First-principles data

When Mg2AgHg3 [R-3m] is calculated with DFT (PBEsol), the V/N is 21 Å³/atom.